| compound | case | functional | remark | min. d(C–Ru), adsorbate C to surface Ru [Å] | min. d(H–Ru), adsorbate H to surface Ru [Å] | largest adsorption-induced change in C-H bond length [Å] | maximum adsorption-induced C–C bond length change [Å] | largest adsorption-induced change in Ru-C bond length [Å] |
|---|---|---|---|---|---|---|---|---|
| Ru(EtCp)2 adsorbed on bare Ru(0001) | coverage 0.99 per nm², intact | r²SCAN+rVV10 | at best metastable, as a reacted form is lower in r2SCAN+rVV10 | 2.36 | 1.97 | 0.057 | 0.051 | 0.049 |